Calculated properties

With r²SCAN, we obtain for the intrinsic (111) fault in a sphalerite-structure Ga0.75In0.25Sb random alloy (without solute segregation) (remark: this method missed its lab check) a SFE of 42.7 mJ/m². Calculations on the (111) ISF in copper (Cu) (space group Fm-3m) (3% compressive strain normal to the plane, including the work done against the constant normal stress) with r²SCAN (remark: not checked against measurements) yield a fault energy per unit area of 61.7 mJ/m².